DFT results

Task: estimate the rev-vdW-DF2 result for the (ethylcyclopentadienyl)(cyclo[CH2CHCHCHCHCH])Ir fragment on Ir(100) (remark: an adsorbate's ring lies on the surface, and has nearly left its metal).
Answer: shortest iridium-iridium bond from adsorbate to surface 2.46 Å, smallest bond length between C of the adsorbate and Ir of the surface 2.13 Å, longest C-C bond length in the adsorbate 1.54 Å and longest intra-adsorbate Ir-C bond length 2.24 Å